formula	symmetry	system	theory	remark	result
single Co adatom on Cu(100) with Ge in a quarter of its top layer	-	-	RPBE	not checked against measurements; the adatom is metastable, as it's lower once it enters or rearranges the surface; the added element's arrangement is assumed	lowest-barrier direction's hop activation energy 0.705 eV; Ea for exchange with a surface atom 0.182 eV
beta-Ga2O3	C2/m	Fe on Ga's site next to Zn on Ga's site, charge 0, spin 2, on the Ga site with 4 O at a mean 1.84 Å and the Ga site with 6 O at a mean 2.00 Å, about C1 symmetry, nucleus: O with 2 Ga at 1.85 to 1.86 Å and 1 Fe at 1.92 Å, 1.92 Å from the atom with the most spin	r2SCAN on HSE06 geometries	in a test radical the isotropic part was over 25% off the all-electron value	Fermi contact hyperfine coupling a_iso of ¹⁷O -15.9 MHz; anisotropic ¹⁷O hyperfine coupling constant b (A∥ = a + 2b) 1.78 MHz
unpassivated Al(111) surface	-	reaction AlMe2* → AlMe* + Me* (further dissociation; following AlMe3 → AlMe2* + Me*; the grafted Al is bonded to two Al of the surface), 1.10 nm² cell	rev-vdW-DF2//r2SCAN+rVV10	not checked against measurements	forward reaction barrier, Ea,fwd 0.28 eV; Ea,rev 0.14 eV
the reaction SiHCl3* → SiCl3* + H* on Si-terminated IrSi(011) (axes b < a < c) precovered with 19.1 Ir per nm²	-	1.57 nm² cell	rev-vdW-DF2	this method missed its lab check on clean surfaces' barriers; the surface itself rearranges; it may split as it lands; further bonds break past the saddle	transition-state energy relative to the adsorbed reactant 0.31 eV
cleavage of the Sc–O bond by aqueous OH⁻ in the ScCl₂(H₂O)-OSc(OH)₂(H₂O) cluster model of Sc₂O₃	-	3 further explicit waters, etchant at 1 mol/L, hydrolysis	r2SCAN-D4/SMD//B3LYP-D4	this method missed its lab check; includes the metal's uptake of water; the metal may hold too few waters; forms with a further bridge, which can be much lower, were left out	Gibbs free energy of the reactant complex relative to the separated reactants at 25 °C -126.2 kJ/mol; relative Gibbs free energy of the Sc–O cleavage TS at 25 °C (separated reactants = 0) -82.5 kJ/mol; Gibbs free energy change from the separated reactants to the product complex at 25 °C -95.9 kJ/mol
amorphous In-Ga-Zn-O (In:Ga:Zn = 2:3:1)	-	O atom (bonded to 1 In and 2 Ga; to 1 In, 1 Ga and 1 Zn without the defect; 2.62 Å from the defect) at interstitial H (charge -1; as H on metal; nearest metals Zn at 1.6 Å, Ga at 1.7 Å, Ga at 3.2 Å, Ga at 3.5 Å and Zn at 3.6 Å)	r2SCAN	not checked against measurements; a learned potential made the glass; usually not the lowest form at this charge; without the cell's charged background, about 0.2 eV higher per unit of positive charge; with the core hole its sign may differ	initial-state oxygen 1s core-electron binding energy minus its mean value in the film without defects -0.23 eV; ΔEB(O 1s, initial state) with respect to the same site in the defect-free cell 0.03 eV
N₂O adsorbed on GaN(0001) with OH on 3/4 of the top Ga atoms and H₂O on the remaining 1/4	-	coverage 0.95 per nm², intact	HSE06-D3//r2SCAN+rVV10	not checked against measurements; the slab has an unscreened polarization field; the surface is metastable, as it has a lower form	ΔE_ads (negative means binding) -0.25 eV
Si	-	gallium–gold complex (Ga_Si–Au_Si), charge -1, spin 1/2, about Cs symmetry, nucleus: Si with 4 Si at 2.35 to 2.37 Å, 2.36 Å from the atom with the most spin, mean of 2 alike	DD-PBE0 on HSE06 geometries	the isotropic part lacks core polarization	A_iso(²⁹Si) -15.7 MHz; ²⁹Si anisotropic hyperfine parameter b (with A∥ = a + 2b) -3.66 MHz
GaSb	-	sulfur-for-antimony substitution, charge +1, no free-carrier scattering, 1e20 defects/cm³	r2SCAN + T-matrix and Boltzmann transport	this method missed its lab check on dopants that give free carriers; the defect's scattering is probably a little low	phonon thermal conductivity at 300 K with defect-induced force-constant changes but no mass difference 29.2 W m⁻¹ K⁻¹
gas-phase dissociation Sn(iPr)(NMe2)3⁺ → Sn(iPr)(NMe2)2 + NMe2⁺ (rearranged)	-	-	ωB97M-V//ωB97X-D3(BJ)	not checked against measurements	dissociation energy (T = 0 K) 1.35 eV
surface reaction Al(iPr-amd)Cl₂(a) → AlCl₂(a) + iPr-amd(a) on a slab of Al-terminated Ni₂Al₃(101̄1)	-	iPr-amd: N,N'-diisopropylacetamidinate	optB88-vdW//rev-vdW-DF2	the same calculation in rev-vdW-DF2 missed its lab check	transition-state energy relative to the adsorbed reactant 0.71 eV; transition-state energy relative to the gas-phase reactant -1.19 eV
SiH₃N(CH₃)₂* dissociation into SiH₂N(CH₃)₂* and H* on Si-terminated NiSi₂(111) with 8.7 preadsorbed Cl atoms per nm²	-	1.15 nm² cell	RPBE//rev-vdW-DF2	the surface itself rearranges; the layer rearranges into a higher form than its reference, and a lower one may exist; it binds differently on the clean surface	ΔΔE_TS (covered − clean, each vs. gas phase) 2.01 eV
aqueous cleavage of the Ge-Si bond of Ge(OH)2-Si on an edge of a ten-atom cage cut from silicon and capped with H, as on a (100) face, with Si elsewhere (a cluster model of SiGe) by water	-	3 further explicit waters, in pure water, direct path with no adduct	ωB97M-V/SMD//B3LYP-D4	this method missed its lab check; rough, as its top isn't a saddle; ωB97M-V's barriers for Ge and SiGe are far above those from measured etch rates	gas-phase electronic energy term in the Gibbs free energy barrier ΔG‡ at 25 °C 87.9 kJ/mol; ΔΔG‡_solv (continuum model, 25 °C) -12.1 kJ/mol; ZPE correction to the activation free energy at 25 °C 4.8 kJ/mol; finite-temperature enthalpy correction to the Gibbs free energy barrier (without ZPVE) at 25 °C -4.4 kJ/mol; entropy correction (-TΔS) to the Gibbs activation energy at 25 °C 54.5 kJ/mol
ordered Hf₀.₅Zr₀.₅O₂	#7	chromium-for-hafnium substitution, polar orthorhombic phase, Hf and Zr in alternate (001) planes, charge 0, spin 1, about C1 symmetry, nucleus: O with 1 Cr at 1.79 Å, 1 Hf at 2.32 Å and 1 Zr at 2.32 Å, 1.79 Å from the atom with the most spin	HSE06	-	p-orbital spin population in the atom's PAW sphere -0.064 electrons
NiSi (MnP-type), (111) twin boundary, P on Si site	-	one solute atom per 1.14 nm²	PBEsol	not checked against measurements; the cut leaves faces that lie above the crystal's plain ones	free-surface minus interface segregation energy per solute atom (Rice-Wang, negative = embrittling), with the most stable site on either fracture surface -0.34 eV
InP	F-43m	ordered alloy with N on 1 of 8 P sites, neutral In8P7N cell of symmetry F-43m, in tension along [111], other stresses relaxed	r2SCAN	not checked against measurements; the functionals may not fail in the same way; earlier instabilities weren't tested; the crystal gives way abruptly	ideal tensile strength σ_ideal at the first Cauchy stress maximum 10.0 GPa; critical engineering strain εc at peak tensile stress 10 %